DFT results

harmonic transition-state theory on r2SCAN+rVV10//rev-vdW-DF2 gives CH3N* → CH2N* + H* on Al/Co-terminated CoAl(110) (remark: the same calculation in rev-vdW-DF2 missed its lab check on barriers; the slab's lower magnetic state isn't used) a log10 k_fwd (s⁻¹) at 200 °C of 11.0, a log10 k_fwd (s⁻¹) at 300 °C of 11.3, a log10 k_fwd (s⁻¹) at 400 °C of 11.5 and a base-10 logarithm of the per-site reverse rate constant in s⁻¹ at 300 °C and unit coverages of 5.3.
LAK ΔSCF on r2SCAN geometries predicts that an O atom (neighbours Zn at 1.94 Å (which has 4 O), Zn at 1.96 Å (4 O), Zn at 2.00 Å (4 O), In at 2.20 Å (6 O)) in non-crystalline In-Zn oxide of metal composition In:Zn = 1:5 (pristine structure from quench run 1) (remark: not checked against measurements; a learned potential made the glass) has a core-electron binding energy shift ΔCEBE of O 1s from the O mean in the defect-free film of 0.19 eV.
RPBE//rev-vdW-DF2 predicts that CH3CH(CH3)NCHCHNC(CH2)CH3* on the Ni-terminated δ-Ni2Si(100) surface (axes b < a < c) (remark: the same calculation in rev-vdW-DF2 missed its lab check) has a ΔE_ads (negative for stable adsorption) of -0.61 eV and a formation energy referenced to gas-phase CH4, NH3 and H2 of 10.24 eV.
r²SCAN predicts that a freestanding 1.84-nm-thick (100)-oriented thin film of scandium trialuminide (Pm-3m) (9 atomic planes, both outermost planes Al, [011] transport at 300 K) (remark: not checked against measurements) has a ballistic Landauer conductance per unit width at μ − E_F = -0.2 eV of 13.5 G₀/nm, a ballistic Landauer conductance per unit width at μ − E_F = -0.1 eV of 12.6 G₀/nm, a ballistic Landauer conductance per unit width at μ − E_F = +0.1 eV of 11.1 G₀/nm and a ballistic Landauer conductance per unit width at μ − E_F = +0.2 eV of 11.1 G₀/nm.
ωB97M-V//ωB97X-D3(BJ) predicts that the gas-phase dissociative ionization e⁻ + PdF3 → PdF2 + F⁺ + 2 e⁻ (remark: not checked against measurements; a ground state's spin is unsure) has a 0 K thermochemical threshold energy of 19.19 eV.
r²SCAN predicts that a Zn atom (neighbours O at 1.89, 2.04, 2.04 and 2.14 Å; nearest metal Ga at 2.70 Å) in low-density a-InGaZnO4 model with ρ = 4.75 g·cm⁻³ (pristine structure from quench run 8) (remark: not checked against measurements; a learned potential made the glass) has a Zn 1s BE shift (initial state only) vs. mean Zn BE of the defect-free film of 0.50 eV.
B2GP-PLYP-D3(BJ)//ωB97X-D3(BJ) gives gaseous AuO (name: gold monoxide) (remark: not checked against measurements) a first vertical ionization energy of 10.01 eV, an adiabatic ionization energy of 10.02 eV, a vertical EA of 2.53 eV, an EA (adiabatic) of 2.57 eV and an anion VDE of 2.54 eV.
scalar-relativistic PBE0 gives the Li + Cu system (two neutral atoms in free space) (lowest electronic state found, relative to the separated-atom limit) (remark: not checked against measurements) an interatomic potential at 0.7 Å of 64.17 eV, an interatomic potential at 0.8 Å of 37.85 eV, an interatomic potential at 0.9 Å of 22.74 eV, an interatomic potential at 1 Å of 13.96 eV, an interatomic potential at 1.1 Å of 8.722 eV and an interatomic potential at 1.2 Å of 5.438 eV.
ωB97M-V//ωB97X-D3(BJ) gives Cl-atom loss on electron ionization of gaseous GeCl3(OAc) (products: GeCl2(OAc)⁺ + Cl + 2 e⁻) (remark: not checked against measurements) a 0 K thermochemical threshold energy of 10.92 eV.
HSE06 on r2SCAN+rVV10 geometries predicts that Pca2₁ Hf0.5Zr0.5O2 with 6.25% Ti on the cation sites (in-plane lattice fixed to the polar phase's (111) plane at +2% biaxial strain, most stable orientation of this phase, one Hf15Zr15Ti2O64 special quasirandom structure) (remark: not checked against measurements) has an offset of the highest occupied level from that of the polar Pca2_1 film, aligned at the anions of 0.00 eV and a CBM relative to the polar Pca21 film's CBM, anion-aligned of 0.00 eV.
r²SCAN predicts that an O atom (bonded to 2 In, 1 Ga and 1 Zn at 1.90 to 2.28 Å) in amorphous indium gallium zinc oxide with an atomic ratio of In:Ga:Zn = 2:1:1 (pristine structure from quench run 3) (remark: such values missed their lab check; a learned potential made the glass) has a ¹⁷O QCC (C_Q) of 1.78 MHz and an electric-field-gradient (EFG) asymmetry η of 0.69.
PBE0-D3(BJ)//ωB97X-D3(BJ) predicts that the gas-phase DEA reaction NSi2H6 + e⁻ → SiH3NSiH2 + H⁻ (parent molecule: disilylaminyl radical) (remark: not checked against measurements) has a 0 K thermochemical threshold energy of 1.20 eV.
PBEsol ΔSCF on r2SCAN+rVV10 geometries predicts that a C atom (bonded to 2 H and 2 C) of intact adsorbed (2,4-dimethylpentadienyl)(ethylcyclopentadienyl)ruthenium on hydroxylated monoclinic HfO2(-111), with 2.3 terminal OH and 2.3 bridging OH per nm² (coverage 0.76 per nm²) (remark: not checked against measurements) has a core-level C 1s binding-energy shift (relative to C bonded to 2 H and 2 C in gaseous Ru(EtCp)(dmpd)) of -0.43 eV.
scalar-relativistic ωB97M-V gives an isolated pair of neutral Cd and Ba atoms (lowest electronic state found, relative to the separate atoms) (remark: not checked against measurements) an interatomic potential at 1.4 Å of 58.19 eV, an interatomic potential at 1.5 Å of 40.71 eV, an interatomic potential at 1.6 Å of 28.87 eV, an interatomic potential at 1.8 Å of 15.07 eV, an interatomic potential at 2 Å of 8.282 eV and an interatomic potential at 2.2 Å of 4.797 eV.
ωB97X-D3(BJ) gives gaseous [(AlF3)2]⁻ (doublet, rearranged, anion of: aluminium trifluoride dimer) a minimum Hirshfeld charge on a single Al atom of 0.37 e, a most positive Hirshfeld charge on a single Al atom of 0.62 e, a minimum Hirshfeld charge on a single F atom of -0.36 e, a most positive Hirshfeld charge on a single F atom of -0.20 e, a lowest Hirshfeld spin population on a single Al atom of 0.03 and a maximum Hirshfeld atomic spin population for Al of 0.82.
transition-state theory on ωB97M-V//r2SCAN+rVV10 predicts that the reaction O-[C5H13O2Si]* + Ru(EtCp)2 → O-Ru(EtCp)* + [C5H13O2Si]EtCp (Ru(EtCp)2 = bis(ethylcyclopentadienyl)ruthenium) at a full inhibitor layer of trimethoxy(propyl)silane (bound by Si(nPr)(OMe)3 + H* → SiC5H13O2* + CH4O; 1.6 per nm²), less one molecule per cell, on a-Ta2O5 (4.7 OH/nm²) (1.27 nm² supercell, gas pressure 10 Pa) (remark: not checked against measurements; from a constrained structure, not a true saddle; one patch of a glass that a learned potential made; the final products' energy is unknown; the slab has a lower form; with estimated vibrations) has a log10 of the net rate per site in s⁻¹ at 150 °C, ignoring competing reactions of -57.1, a log10 of the net rate per site in s⁻¹ at 250 °C, ignoring competing reactions of -46.6 and a log10 of the net rate per site in s⁻¹ at 350 °C, ignoring competing reactions of -39.5.
r²SCAN predicts that S substituting for Si at the Σ11 (113)[1-10] symmetric tilt grain boundary in fluorite NiSi2 (substituting on the most open Si site, one solute atom per 0.72 nm²) (remark: not checked against measurements) has an energy of the segregated solute minus that of the solute on a substitutional site in bulk NiSi2 of -1.67 eV.
r²SCAN predicts that the point defect Pb_Ti in rutile titanium dioxide (P4_2/mnm) (remark: this charge state isn't settled) has a Q_Bader(Pb), q = +2 of 2.27 e.
rev-vdW-DF2//r2SCAN+rVV10 predicts that tricarbonyl(trimethylenemethane)ruthenium adsorbed on a full inhibitor layer of (dimethylamino)trimethylsilane (bound by SiMe3(NMe2) + H* → SiC3H9* + C2H7N; 2.7 per nm²) on amorphous WO3 with an OH density of 4.1 nm⁻², as a model of native W oxide (1.46 nm² periodic slab model) (remark: not checked against measurements; one patch of a glass that a learned potential made) has an adsorption energy for molecular (undissociated) adsorption, negative if favourable of -0.42 eV.
transition-state theory on rev-vdW-DF2//r2SCAN+rVV10 (no better than guessing on published processes) predicts that the initial uptake of tricarbonyl(trimethylenemethane)ruthenium after the inhibitor aniline (100 Pa; a full layer wherever it stays) on clean Ru(0001) vs. β-Si3N4(0001) (6.0 OH/nm², 6.0 NH/nm²) (p_precursor = 10 Pa) (remark: this method missed its lab check on sticking probabilities; first steps on ideal surfaces, not a film's selectivity; the slab has a lower form; this approach missed its lab check on selectivity; uptake on Ru(0001) may be too high; uptake on hydroxylated Si3N4 may be too low) has a log10 of the uptake rate on Ru(0001) over that on hydroxylated Si3N4 at 150 °C of 15.1.
PBEsol ΔSCF on r2SCAN+rVV10 geometries gives a surface Cu atom (bonded to H and 9 Cu; level with the adsorbate-free surface's top heavy atom; one of 3 alike) beside reacted Ge2H6 (split into Ge2H5 (on Cu) and H (on Cu)) on bare Cu(111) (coverage 1.14 per nm²) (remark: its lab check passed, but had no case like this; other products may be lower) a binding energy of the Cu 2p3/2 photoemission line (zero at the Fermi level, calibrated using one measured line) of 932.76 eV and a ΔE_B(Cu 2p3/2) relative to the substrate line of -0.05 eV.
r2SCAN+rVV10 with PBEsol's Born charges and ε∞ predicts that anatase-type TiO2 containing 1 oxygen vacancy and 2 Ti-site Al for every 8 formula units (lowest arrangement found, (101) film at +2% biaxial strain, space group P-1, the ideal anatase cell's axes, single domain at 0 K and fixed strain) (remark: this method missed its lab check; for one orientation of the dopants) has a minimum principal static relative permittivity of 14.7, a second-largest principal static dielectric constant of 19.3 and a maximum static dielectric eigenvalue ε_max of 24.3.
r2SCAN+rVV10 gives (benzene)(1,3-cyclohexadiene)ruthenium adsorbed on bare Pt(111) (1.07 nm² cell) (remark: a lower, reacted state exists; its electronic state is in doubt) an adsorption energy for molecular (undissociated) adsorption, negative if favourable of -1.85 eV.
rev-vdW-DF2 predicts that the reaction HF* → F* + H* on Si-terminated CoSi2(111) (remark: this method missed its lab check) has an activation energy from the adsorbed reactant of 0.31 eV and a saddle-point energy with respect to the gaseous reactant of 0.08 eV.
r2SCAN+rVV10 gives a (210) slab in vacuum with 16 cation layers cleaved from bulk rock-salt MgO (space group Fm-3m) (cell: 2×1, cell area: 39 Å², H2O uptake: 4 per face per cell) (remark: not checked against measurements) an average cation Bader charge in cation layer 7 from the surface (averaged over both surfaces) of 1.67 e and an average cation Bader charge in cation layer 8 from the surface (averaged over both surfaces) of 1.67 e.
r2SCAN+rVV10 gives the reaction RuCp2 → C10H9Ru* + H* (by C-H scission, on the surface's metal atoms; RuCp2 = bis(cyclopentadienyl)ruthenium) at a full inhibitor layer of acetylacetone (enol) (bound by Hacac → C5H7O2* + ½ H2; 3.4 per nm²) on clean (100)-oriented TiN surface (1.78 nm² periodic slab model) (remark: not checked against measurements; from a constrained structure, not a true saddle) an energy of the transition state with respect to the separated reactants of 5.09 eV, a barrier height measured from the adsorbed state of 5.67 eV and a change in transition-state energy due to the inhibitor (inhibited − uninhibited, most favorable site on each) of 4.35 eV.
r²SCAN predicts that an extra Na atom in amorphous MgSiO3 (charge +1, mean over cells' lowest sites) (remark: this method missed its lab check; a learned potential made the glass) has a shortest interatomic distance from Na of 2.25 Å.
r²SCAN predicts that the point defect Ru_Nb in niobium nitride (P-6m2) has a Ru Bader charge of 0.42 e, a local magnetic moment on Ru of 0.0 Bohr magnetons, a relaxation volume of -0.9 Å³, a minimum Ru-N distance of 2.16 Å and a minimum Ru-Nb distance of 2.71 Å.
CCSD(T)//PBE0-D3(BJ) predicts that the gas-phase reaction TaF5 + H2 → TaHF4 + HF (remark: not checked against measurements; the saddle lies below the separated products) has an enthalpy of activation at 298 K (one step, relative to separated reactants) of 155.9 kJ/mol.
HSE06 gives a near-interface O vacancy in SiO2/4H-SiC(1-100) (d = 1.2 Å from interface 2 into a-SiO2, local coordination 2 × Si) (remark: one site in one model; the defect moves or rebonds away from this site) a net spin magnetic moment in charge state -1 of 1 Bohr magnetons, a minimum Si–Si distance across the vacancy (q = -1) of 2.49 Å and a Hirshfeld spin population of the most spin-polarized atom, C, charge state -1 of 0.58 Bohr magnetons.
r2SCAN ΔSCF on r2SCAN+rVV10 geometries predicts that a C atom (in C12H31MoN4; bonded to 3 H and C; one of 6 alike) of reacted Mo(NtBu)2(NMe2)2 (turned into C12H31MoN4 (with H from the slab, on O)) on a-SiO2 (4.1 OH/nm²) (areal coverage of 0.34 per square nanometer) (remark: not checked against measurements; one small patch, and a learned potential made the glass; the surface is metastable, as it has a lower form; other products may be lower) has a core-level C 1s binding-energy shift (relative to C bonded to 3 H and C in gaseous Mo(NtBu)2(NMe2)2) of -0.03 eV, an initial-state part of the C 1s shift (relative to C bonded to 3 H and C in gaseous Mo(NtBu)2(NMe2)2) of 0.37 eV and a final-state (screening) part of the C 1s shift (relative to C bonded to 3 H and C in gaseous Mo(NtBu)2(NMe2)2) of -0.40 eV.
HSE06 predicts that a Si vacancy near the interface of Si3N4 on Si(001) (3.8 Å into the Si from interface 2, at a site bonded to 4 Si) (remark: one site in one model; includes a wider rearrangement of the stack; this method missed its lab check) has a spacing of the (q/q−1) and (q+1/q) charge transition levels, U_eff = ε(q/q−1) − ε(q+1/q), at q = -1 of 0.59 eV.